DFT results

WC predicts that Sc₂HfO (space group P6₃/mmc) has a density of states within about 0.2 eV of the Fermi level of 0.835 states/eV per atom.
PBEsol predicts that ZnGeF6 (space group P-31c) (remark: doubtful: two programs disagree under PBEsol) has a hole mass (harmonic mean over directions) of 4.828 m_e.
WC predicts that Mn2N (space group Pnnm) (-1% biaxial strain in the (001) plane) has a magnetic moment of 1.40 μB/atom.
optB86b-vdW gives ordered CoGa₀.₇₅Al₀.₂₅ (space group R3̄m) (at 6 GPa) a density of states within about 0.2 eV of the Fermi level of 0.621 states/eV per atom.
r²SCAN+D3(BJ) gives La₄RhAg₃ (space group Pmm2) a volume of 27.0 Å³/atom.
WC gives FeAu (space group Pm3̄m) (remark: not the ground state; doubtful) a mean Fermi velocity of 2.783 10⁵ m/s.
PBEsol predicts that Hf₇Ga₂O₆ (space group C2/m) has a volume of 13.9 Å³/atom.
PET-OMat-S (machine-learned potential) gives Zr₃ScPt₄Pd₈ (space group I4/mmm) a volume of 16.3 Å³/atom.
SevenNet-0 (machine-learned potential) gives Y₄SnPTe₂ (space group P2/m) a bulk modulus of 63 GPa.
PBEsol+DMFT predicts that MnHg₃Se₄ (space group P4̄3m) (+1% biaxial (111) strain at constant perpendicular cell length) has a calculated band gap of 0.40 eV.
LDA gives MoAu₃ (space group I4/mmm) a magnetic moment of 0.22 μB/atom.
Experimentally, Ag2FeGeSe4 (phase not stated) has a formation enthalpy of -228.7 kJ/mol (298 K, first of two phase regions, EMF of galvanic cells). optB88-vdW predicts that Ag2FeGeSe4 (space group Pmn21) (remark: not the ground state; doubtful: it includes the strain energy of another functional's geometry) has a formation energy of -0.13 eV/atom.
PET-MAD-S 1.6 (machine-learned potential) predicts that In₃Al₄As₆Sb (space group Imm2) has a volume of 26.0 Å³/atom.
LDA gives W₂CoPtNi₂ (space group P4mm) a density of states within about 0.2 eV of the Fermi level of 1.093 states/eV per atom, a spin polarisation near the Fermi level of -15.58 %, a shear modulus (Hill average) of 114.1 GPa, a Young's modulus (Hill average) of 303.3 GPa, an elastic constant C11 of 495.9 GPa and an elastic constant C12 of 182.0 GPa.
sX-LDA gives BaLiBi (space group P6₃/mmc) (shear strain of +1.8% between the [0001] and [11̄00] directions) a calculated band gap of 0.71 eV.
HSE06 predicts that SrCu₂S₂ (space group P3̄m1) has a calculated smallest direct gap of 2.153 eV.